Computed values

La2MgZn [P4/mmm] was studied in PBEsol (remark: doubtful: it includes the strain energy of another functional's geometry), where its energy relative to the composition-weighted average of LaZn and LaMg in their Pm-3m forms equals 30.87 meV per atom.